trigonal BaMgAg2In2 in P-3m1 by SG4 -> near-Fermi-level density of states (DOS, window half-width ≈ 0.2 eV) 0.517 states/eV per atom
rhombohedral RhCu2Al4 in R-3m by r2SCAN -> near-Fermi-level density of states (DOS, window half-width ≈ 0.2 eV) 0.420 states/eV per atom
tetragonal Hf2CN in I41/amd by WC -> near-Fermi-level density of states (DOS, window half-width ≈ 0.2 eV) 0.213 states/eV per atom
monoclinic Cu2HgSnSTe3 in Cm, at 3 GPa by PBEsol -> near-Fermi-level density of states (DOS, window half-width ≈ 0.2 eV) 0.070 states/eV per atom
tetragonal LaEr2Tl in P4/mmm by PBEsol (remark: doubtful) -> near-Fermi-level density of states (DOS, window half-width ≈ 0.2 eV) 3.796 states/eV per atom
tetragonal Y2CuZnSb2O2 in P-4m2 by BEEF-vdW -> near-Fermi-level density of states (DOS, window half-width ≈ 0.2 eV) 0.164 states/eV per atom
cubic HfNi4Cu in F-43m by r2SCAN -> near-Fermi-level density of states (DOS, window half-width ≈ 0.2 eV) 0.581 states/eV per atom, Drude plasma energy ħω_p averaged over directions 3.905 eV, orientation-averaged ρλ product 11.67 10⁻¹⁶ Ω m²
SrYSi4 in I-4m2, on the lattice of SrYAl4 by WC -> near-Fermi-level density of states (DOS, window half-width ≈ 0.2 eV) 0.404 states/eV per atom
tetragonal PbGe9 in I-4m2 by HSE06 -> near-Fermi-level density of states (DOS, window half-width ≈ 0.2 eV) 0.013 states/eV per atom
Rh2CdCu3 in Cmmm by r²SCAN+D3(BJ) -> near-Fermi-level density of states (DOS, window half-width ≈ 0.2 eV) 0.934 states/eV per atom
cubic Rh2CuSn in Fm-3m, in the unit cell of Rh2CuGe by PBEsol -> near-Fermi-level density of states (DOS, window half-width ≈ 0.2 eV) 0.344 states/eV per atom, mean Fermi velocity ⟨vF⟩ 5.749 10⁵ m/s
orthorhombic CaPdAg in Imma, in the unit cell of CaPdCu by r2SCAN -> near-Fermi-level density of states (DOS, window half-width ≈ 0.2 eV) 0.275 states/eV per atom, Drude plasma energy ħω_p averaged over directions 4.653 eV, orientation-averaged ρλ product 17.86 10⁻¹⁶ Ω m²
tetragonal Hf2MoIn in P4/mmm by optB86b-vdW -> near-Fermi-level density of states (DOS, window half-width ≈ 0.2 eV) 0.571 states/eV per atom, mean Fermi velocity ⟨vF⟩ 4.216 10⁵ m/s
C49 TiSi2 in Cmcm, +2% biaxial strain in the (100) plane by AM05 -> near-Fermi-level density of states (DOS, window half-width ≈ 0.2 eV) 0.268 states/eV per atom, E_strain 8.985 meV per atom, avg. in-plane stress (+ = tension) 5.159 GPa
rhombohedral La2CrNiO6 in R-3 by r2SCAN (remark: doubtful: the run may have ended in a false, metastable or unconverged electronic or spin state) -> near-Fermi-level density of states (DOS, window half-width ≈ 0.2 eV) 0.529 states/eV per atom, DOS spin polarization near EF 100 %
orthorhombic TiHfB2 in Amm2 by OFR2 -> near-Fermi-level density of states (DOS, window half-width ≈ 0.2 eV) 0.505 states/eV per atom, mean Fermi velocity ⟨vF⟩ 4.062 10⁵ m/s